GFN1-xTB (tight binding) run on ordered In0.25Ga0.75N in Pm, under uniaxial strain of +2% in the [010] direction, other dimensions fixed finished: energy relative to the unstrained cell = 2.721 meV/atom, uniaxial stress, positive in tension = 3.043 GPa
DFT (PBE) run on ScTaReZn in F-43m finished: computed band gap = 0.0 eV
revPBE run on HfNb2O6 in C222 finished: lowest optical phonon at the zone centre (negative if imaginary) = 38.70 cm⁻¹
r2SCAN meta-GGA run on Na3IrMn2O6 in C2/m finished: largest spin moment on one atom = 4.200 μB